- Cl-transfer step from adsorbed SiCl4 to the Mo(111) surface, SiCl4* → SiCl3* + Cl*: rev-vdW-DF2 (remark: this method missed its lab check; it probably has a faster way to split; no saddle, as the path falls straight to the products; a reactant or product has no intact minimum; further bonds break past the saddle) peak energy of the proposed reaction pathway with respect to the gaseous reactant -2.82 eV